{"formula": "Sn2SH2", "sg": "C2/m", "case": "P substituting for S, 1 in 6", "xc": "r²SCAN", "computed HOMO-LUMO energy gap ΔEHL [eV]": 0.000}
{"formula": "MgZn3O4", "sg": "Cm", "case": "(010) surface, 6.5 Å film", "xc": "GGA-PBEsol", "surface energy σ [J m-2]": 1.14}
{"formula": "ordered Sn₀.₂Si₀.₈C", "sg": "P3m1, No. 156", "xc": "GGA-PBE", "computed largest eigenvalue gap in the neighborhood of the Fermi level [eV]": 0.833, "computed HOMO-LUMO energy gap ΔEHL [eV]": 0.833}
{"formula": "Ru₂Al₃", "sg": "I4/mmm, No. 139", "case": "(001) slab, 14.3 Å thick film", "xc": "LDA", "remark": "doubtful: it includes the strain energy of another functional's geometry", "surface energy σ [J m-2]": 1.49}
{"formula": "Bi3SbSe3Te3", "sg": "Pm", "case": "sheet, 1 layer", "xc": "PBE+D3(BJ)", "E_vac − E_VBM [eV]": 5.24}
{"formula": "moncheite (platinum ditelluride)", "case": "Se substitutional on Te (Se_Te), substituted fraction x = 1/18", "xc": "PBE+D3(BJ)", "DOS within ~0.4 eV of EF [states/eV per atom]": 0.381}
{"formula": "BeMgO₂", "sg": "P3m1, No. 156", "xc": "GGA-PBE", "a [Å]": 3.031, "c-axis lattice parameter [Å]": 4.845, "density [g/cm^3]": 2.813, "mean nearest-neighbour (NN) spacing [Å]": 1.728, "minimum nearest-neighbour distance [Å]": 1.593}
{"formula": "CoNiGe₂Si₂", "sg": "R-3m, No. 166", "case": "(11-20) slab, 3.9 Å thick film", "xc": "GGA-PBEsol", "mean nearest-neighbour (NN) spacing [Å]": 2.278, "separation of the film's two opposite outermost atomic planes [Å]": 2.142, "minimum nearest-neighbour distance [Å]": 2.196}
{"formula": "HfZrC2", "sg": "R-3m", "case": "neutral Hf-on-Zr antisite, 28-atom cell", "xc": "GGA-PBE", "DOS within ~0.4 eV of EF [states/eV per atom]": 0.154}
{"formula": "Li₈S₃O", "sg": "Pm-3m, No. 221", "xc": "GGA-PBE", "a [Å]": 5.454}
{"formula": "niobium phosphide", "sg": "I4₁md, No. 109", "case": "(110) slab, 4.7 Å thick film", "xc": "HSE", "workfunction [eV]": 4.59}
{"formula": "Nb", "sg": "Im-3m", "case": "(111) surface, 7.6 Å film", "xc": "r²SCAN", "DOS within ~0.2 eV of EF [states/eV per atom]": 1.017}
{"formula": "Al₃PAs₂", "sg": "Cc, No. 9", "case": "(010) slab, 17.9 Å thick film", "xc": "GGA-PBEsol", "E_vac − E_VBM [eV]": 5.43}
{"formula": "SbAsO4", "case": "F substituting for O (site 3 of 3) in a sheet, 1 in 16", "xc": "HSE06@PBE", "computed largest eigenvalue gap in the neighborhood of the Fermi level [eV]": 2.241, "computed HOMO-LUMO energy gap ΔEHL [eV]": 1.994, "net spin magnetic moment per cell [Bohr magnetons]": 1, "maximum atom-resolved spin moment [Bohr magnetons]": 0.205}
{"formula": "TaAl", "sg": "Cmmm, No. 65", "case": "(010) slab, 10.5 Å thick film", "xc": "r²SCAN", "workfunction [eV]": 4.08}
{"formula": "PdAg₂", "sg": "Immm, No. 71", "case": "(001) slab, 4.3 Å thick film", "xc": "revPBE", "workfunction [eV]": 4.28}
{"formula": "Fe₂Co₆PdPtNi₆", "sg": "I4mm, No. 107", "xc": "GGA-PBE", "formation energy [eV per atom]": -0.02}
{"formula": "hexagonal Na3P", "sg": "P63/mmc", "case": "(0001) surface, 4.4 Å film", "xc": "PBE+D3(BJ)", "computed bandgap energy [eV]": 0.45}
{"formula": "TaSiC₂", "sg": "P6₃mc, No. 186", "case": "(10-10) slab, 8.4 Å thick film", "xc": "GGA-PBE", "remark": "doubtful", "DOS within ~0.2 eV of EF [states/eV per atom]": 0.194}
{"formula": "hexagonal tantalum disilicide", "case": "(0001) slab, 13.1 Å thick film", "xc": "GGA-PBE", "DOS within ~0.2 eV of EF [states/eV per atom]": 0.634}
{"formula": "δ-tungsten mononitride", "case": "(11-20) slab, 7.1 Å thick film", "xc": "LDA", "workfunction [eV]": 4.78, "measured": "WN (phase not stated): work function 5 eV"}
{"formula": "ordered W₀.₅Mo₀.₅Si₂", "sg": "Cmme, No. 67", "case": "(110) slab, 7.9 Å thick film", "xc": "rSCAN", "remark": "doubtful: it includes the strain energy of another functional's geometry", "surface energy σ [J m-2]": 2.50}
{"formula": "In₄PAs₂Sb", "sg": "P3m1, No. 156", "case": "Se substitutional on P (Se_P), substituted fraction x = 1/4", "xc": "LAK", "remark": "doubtful: it includes the strain energy of another functional's geometry", "substitutional energy [eV]": -0.06}
{"formula": "Pb2SSe", "sg": "Pmn21", "case": "(100) surface, 6.4 Å film", "xc": "HSEsol", "electron affinity [eV]": 3.89}
{"formula": "ScRh3B", "sg": "Pm-3m", "xc": "LAK", "DOS within ~0.4 eV of EF [states/eV per atom]": 0.494}
{"formula": "dinickel silicide", "sg": "P-62m, No. 189", "xc": "LDA", "DOS within ~0.4 eV of EF [states/eV per atom]": 0.444}
{"formula": "In₂Au₃Sb₅", "sg": "R3m, No. 160", "case": "(11-20) slab, 6.7 Å thick film", "xc": "r²SCAN", "remark": "doubtful: it includes the strain energy of another functional's geometry", "surface energy σ [J m-2]": 0.28}
{"formula": "Zr₂Hf₂C₃N", "sg": "I4/mmm, No. 139", "xc": "WC", "remark": "doubtful: it includes the strain energy of another functional's geometry", "mixing energy relative to ZrHfN₂ and ZrHfC₂ in the P4/mmm structure [meV/atom]": -43.94}
{"formula": "delafossite AgInO2", "sg": "R-3m", "case": "(11-20) surface, 4.9 Å film", "xc": "HSEsol", "electron affinity [eV]": 4.02}
{"formula": "Al₂Cu", "sg": "P-3m1, No. 164", "case": "neutral Al-site vacancy (V_Al), supercell of 27 atoms", "xc": "GGA-PBE", "average nearest-neighbor outward relaxation at the defect site [Å]": -0.027, "largest host-atom relaxation distance [Å]": 0.058}
{"formula": "HfZrTi₄N₆", "sg": "C2/m, No. 12", "case": "(100) slab, 9.2 Å thick film", "xc": "GGA-PBEsol", "surface energy σ [J m-2]": 2.97}
{"formula": "anhydrite (calcium sulfate)", "sg": "Cmcm, No. 63", "case": "(100) slab, 10.5 Å thick film", "xc": "HSE06@PBE", "computed direct band gap [eV]": 7.585}